Simulation summary

Compound; Symmetry; System; Functional; Formation enthalpy [eV]
Sc2TaNbO8; C2; neutral O vacancy (site 2 of 4), 24-atom cell, from the pure elements; r2SCAN+D3(BJ)-ATM; 6.1